* Sb(SiMe3)3 adsorbed on bare Cu(111), molecular adsorption, coverage 0.67 nm⁻²: r2SCAN+rVV10 length of the shortest adsorbate-to-surface Sb-Cu bond 2.85 angstrom, largest change in Sb-Si bond length on adsorption 0.058 angstrom, largest change in Si-C bond length on adsorption -0.010 angstrom